| Formula | Functional | ΔS_TS (298 K, 1 bar, singlet, step 2 of 2, vs. separated reactants) [J/(mol K)] | ΔE_ZPE (separated reactants → transition state of singlet step 2 of 2) [kJ mol⁻¹] |
|---|---|---|---|
| gas-phase protolysis MoCp2Cl2 + HI → MoCpCl2I + CpH | ωB97X-D3(BJ) | -163.5 | 15.6 |